First-principles data

| Crystal | Method | Remark | Reaction energy of Ga-for-Ti substitution by GaH$_3$ gas, with 3/2 H$_2$(g) and solid Ti as by-products [eV] | seg. energy (ref. like site at depth 4.2 Å, negative favors this site) [eV] |
|---|---|---|---|---|
| Ga substituting for one Ti atom 2.2 Å below the (100) surface of TiN | r2SCAN+rVV10 on rescaled rev-vdW-DF2 geometries | the same calculation in rev-vdW-DF2 missed its lab check on pure metals | 2.95 | 0.12 |